DFT results

compound  space group  method  remark  highest optical phonon frequency at Γ [cm⁻¹]
AsPS3  #12  PBE+D3(BJ)  without LO-TO splitting  436